Computed values

DFT (PBEsol) gives Pb3Se2Br2 (P-1) a hole effective mass m_h* harmonically averaged over directions of 0.408 m_e.
DFT (PBEsol) gives the (10-10) surface of La2Cu3Al (P63/mmc) (4.8 Å film) an electronic density of states near the Fermi level (within about 0.2 eV) of 1.082 states/eV per atom.
r2SCAN meta-GGA predicts that K3HSe2O8 (C2/m) has an effective mass of electrons of 0.59 m_e.
PET-OMat-S (machine-learned potential) gives Mg2Y3Au2AgIn (Amm2) (remark: doubtful: it relaxed to a cell whose proportions differ from the given one's by over 8%) a bulk modulus B_0 of 66 GPa.
r2SCAN meta-GGA predicts that the V_Rh⁰ defect in RhF3 (Fd-3m) (periodic cell with 32 atoms) has a net spin magnetic moment per cell of 3 μ_B and a largest atomic spin magnetic moment of 0.595 μ_B.
HSE06 hybrid DFT gives InGaNAs(11-20) surface (R3m) (d_slab = 9.3 Å) a CBM depth below vacuum of 4.5 eV.
DFT (PBEsol) gives Sc4AsTe3Se (Cm) a polycrystalline P-wave velocity of 4.464 km s⁻¹, a polycrystalline shear wave velocity of 2.640 km s⁻¹ and a Debye temperature from elastic constants of 299.5 K.
r2SCAN meta-GGA predicts that the (100) surface of Pt4Cu3Al (C2/m) (9.9 Å film) has an electronic density of states near the Fermi level (within about 0.2 eV) of 0.344 states/eV per atom.